First-principles data

At the PBE+D3(BJ) level, P2Se3 in P21/c shows a mean distance from the P site to its 3 nearest neighbours of 2.316 Å.